Computed values

## the gas-phase reaction [In(CF3)3]2 → 2 In(CF3)3
r2SCAN-D4//PBE0-D3(BJ) results
remark: the dimer is a loose pair
dissociation enthalpy at 298 K: 82.3 kJ/mol

## Cu (copper) [Fm-3m], unsupported 0.76-nm-thick nanosheet with (110) faces, made, thickness of 6 atomic planes
RPBE on rescaled r2SCAN geometries results
density of states at the Fermi level: 0.363 states/(eV atom)

## freestanding Hf0.5Zr0.5O2 membrane with (110) faces and 2 cation layers, derived from the tetragonal P42/nmc polymorph, clean symmetry-constrained slab with alternating Hf and Zr planes, indexed to a 3.6 Å × 3.6 Å × 5.2 Å cell
r2SCAN+rVV10 results
remark: not checked against measurements; keeps its phase only while its symmetry is held
surface stress along the cell's 5.06 Å edge (positive if tensile): 4.67 N/m
surface stress perpendicular to the cell's 5.06 Å edge (positive if tensile): 3.85 N/m
magnitude of the shear surface stress along the cell's 5.06 Å edge: 0.01 N/m

## a parallel bilayer of InSe sliding from AbbA BccB to AbbA CaaC stacking, under a vertical pressure of 8 GPa, sites lettered from the bottom, anions in capitals
rev-vdW-DF2 results
remark: not checked against measurements; sensitive to the choice of valence shells
sliding barrier: 115.84 meV per unit cell
sliding barrier per area: 8.217 meV/Å²
peak interlayer shear stress: 1881 MPa

## reaction CHC* + O* → C2* + OH* on the Co(0001) surface
rev-vdW-DF2 results
C-H distance in the transition state (breaking bond): 1.44 Å
H-O distance in the transition state (forming bond): 1.24 Å
magnitude of the transition state's imaginary frequency (rigid slab): 1565 cm-1
net Bader charge on the adsorbate in the transition state: -1.62 e
zero-point correction to the forward barrier: -0.14 eV

## pristine TiN(100), reaction Ru(dmbd)(CO)3 → Ru(CO)3* + dmbd* (Ru(dmbd)(CO)3 = tricarbonyl(2,3-dimethylbutadiene)ruthenium) at a full inhibitor layer of pyridine (bound by pyridine → C5H4N* + ½ H2; 4.5 per nm²), lateral cell area: 1.78 nm²
rev-vdW-DF2//r2SCAN+rVV10 results
remark: not checked against measurements; from a constrained structure, not a true saddle
transition-state energy (relative to the separated reactants): 5.85 eV
shift of the transition-state energy by the inhibitor (inhibited less uninhibited surface, each at its best site): 6.35 eV

## OH-terminated amorphous SiO2 (4.1 OH nm⁻²), C atom (in C16H41HfN4; bonded to 2 H, N and C; C-N 1.45 Å, C-C 1.52 Å; one of 5 alike) of reacted Hf(NEt2)4 (turned into C16H41HfN4 (with H from the slab, on O)), adsorbate coverage of 0.34 per nm²
r2SCAN ΔSCF on r2SCAN+rVV10 geometries results
remark: its lab check passed, but had no case like this; one small patch, and a learned potential made the glass; the surface is metastable, as it has a lower form; other products may be lower
core-level C 1s binding energy (from the vacuum level of the adsorbate-free surface, calibrated to one measured line): 290.61 eV

## gas-phase reaction CF2CO → CF2 + CO
CCSD(T)//PBE0-D3(BJ) results
remark: not checked against measurements
reaction enthalpy at 298 K: -5.8 kJ/mol

## gaseous RhMeCl2⁻, anion of: dichloro(methyl)rhodium
ωB97M-V//ωB97X-D3(BJ) results
ground-state spin multiplicity: 2

## the reaction RhH(CO)4* → RhH(CO)3* + CO* on Rh(111)
harmonic transition-state theory on RPBE//rev-vdW-DF2 results
remark: a bond is so stretched that an adsorbate may be little more than its pieces; the barrier may be far too high, as the path may not begin at the reactant's lowest pose; it probably has a faster way to split
log10 of the forward rate constant in s⁻¹ (200 °C): 9.7
log10 of the forward rate constant in s⁻¹ (300 °C): 10.2
log10 of the forward rate constant in s⁻¹ (400 °C): 10.5

## Si (silicon) [Fd-3m], Au_Si at the 30° Shockley partial, Burgers vector 1/6⟨112⟩, line along ⟨110⟩, glide plane (111), core structure: glide set, with its core atoms paired along the line, one defect per 15.4 Å of line
r²SCAN results
remark: this method missed its lab check
binding energy to the dislocation (positive if they attract, Fermi level 0.14 eV above the valence band): 1.28 eV
binding energy to the dislocation (positive if they attract, Fermi level 0.73 eV above the valence band): 1.51 eV

## gaseous Ge(NH2)4, name: tetraaminogermane
ωB97M-V//ωB97X-D3(BJ) results
N 2p share of the orbital emptied by vertical ionization: 98 %
root-mean-square radius of the orbital emptied by vertical ionization: 2.1 Å